gas-phase dissociation GeMe3(O2CH) → GeMe2(O2CH) + CH3 by B2GP-PLYP-D3(BJ)//ωB97X-D3(BJ) (remark: not checked against measurements) -> BDE at 0 K 3.45 eV